Compound  Space group  System  Functional  Density of states within about 0.4 eV of the Fermi level [states/eV per atom]
LaAgSb  P63/mmc  on the lattice of LaCuSb  BEEF-vdW  0.250
Pb3Nb2TiO9  P-3m1  at the lattice parameters of Ba3Nb2TiO9  HISS  0.273